DFT results

formula & system & theory & remark & result \\
\hline
a-SiO$_2$ (normal density, bond-switching model) & one N2 molecule, at one cell's lowest site, centred 3.24 Å from the nearest atom of the undisturbed glass, closest contact N to O 3.15 Å & r2SCAN+rVV10 & not checked against measurements; the glass is a bond-switching model & solution energy (from the free gas, negative if bound) -0.29 eV; zero-point correction to the solution energy 0.02 eV \\
low-density a-InGaZnO$_4$ (ρ = 5.24 g/cm³) & O atom (bonded to 1 In and 2 Ga; 3.71 Å from the defect) at interstitial H (charge -1; as a hydroxyl; nearest metals Zn at 2.5 Å, Ga at 2.5 Å, In at 2.6 Å, In at 2.7 Å and Zn at 3.0 Å) & HSE06 on r2SCAN geometries & such values missed their lab check; a learned potential made the glass; metals trap two of the electrons, and in HSE06 such forms are almost never as stable as charge +1; includes a lasting rearrangement of the glass & quadrupole coupling C_Q of ¹⁷O 5.79 MHz \\